Calculated properties

r2SCAN with semicore states run on InGaZnO4 quenched into the amorphous state at 3 K ps⁻¹, O atom (bonded to 1 In, 1 Ga and 2 Zn at 1.87 to 2.18 Å), sample 1, generated by quenching, no defect introduced (remark: such values missed their lab check; a learned potential made the glass) finished: ¹⁷O quadrupole coupling C_Q (eQV_zz/h) = -2.44 MHz
HSE06-D3(BJ)//r2SCAN+rVV10 run on non-crystalline SiO2 with 4.1 surface OH groups per square nanometer, bis(cyclopentadienyl)dihydridomolybdenum adsorbed on a full inhibitor layer of bis(dimethylamino)dimethylsilane (bound by SiMe2(NMe2)2 + H* → SiC4H12N* + C2H7N; 2.1 per nm²), in-plane cell area 1.45 nm² (remark: not checked against measurements; one patch of a glass that a learned potential made; the slab has a lower form) finished: energy change on adsorption of the intact molecule (negative if bound) = -0.88 eV
PBEsol ΔSCF on r2SCAN+rVV10 geometries run on GaN(0001) with 75% OH and 25% H2O on the top-layer Ga sites, Cl atom (in Cl3Hf; bonded to Hf; accepting an H bond from O; one of 3 alike) of the adsorbed product of the step O-H* + HfCl4 → O-HfCl3* + HCl, 0.95 nm⁻² coverage (remark: not checked against measurements; the slab has an unscreened polarization field; the surface is metastable, as it has a lower form; the product may have lower forms) finished: ΔEB(Cl 2p3/2) relative to Hf-bonded Cl in HfCl4 gas = -2.74 eV
r2SCAN+rVV10 run on free-standing (001) slab of nonpolar orthorhombic (Pbcn) HfO2 with 8 cation layers, indexed with a = 4.9 Å, b = 5.7 Å, c = 5.2 Å, no adsorbates (remark: not checked against measurements) finished: interlayer spacing between cation layers 1 and 2 (numbered from the surface, averaged over both faces) = 2.562 Å, interlayer spacing between cation layers 2 and 3 (numbered from the surface, averaged over both faces) = 2.627 Å, interlayer spacing between cation layers 3 and 4 (numbered from the surface, averaged over both faces) = 2.591 Å, interlayer spacing between cation layers 4 and 5 (numbered from the surface, averaged over both faces) = 2.614 Å
rev-vdW-DF2 run on clean ruthenium (0001) surface, ordered monolayer of the thiol C11H22S (R-SH → RS* + ½ H2, R = undec-10-enyl), molecular coverage 3.97 nm⁻², 1 per periodic cell finished: number of tail bonds in the gauche conformation = 0 per cell, mean number of surface anchoring bonds = 3 per molecule, mean bond length between adsorbate S and surface Ru = 2.32 Å